{"formula": "AuCu3-type YbSn3(110) slab", "case": "terminated by 2 Sn over YbSn and, on the other side, terminated by YbSn over 2 Sn", "xc": "r2SCAN", "average surface formation energy [J/m^2]": 0.63, "average tensile surface stress (τ11 + τ22)/2 [N/m]": 0.3}
{"formula": "SbSiTe3", "sg": "R-3, No. 148", "xc": "r²SCAN+rVV10", "calculated Eg (1L) [eV]": 1.33, "calculated lowest single-layer direct bandgap [eV]": 1.57, "calculated energy gap of an isolated layer including spin–orbit effects [eV]": 1.13}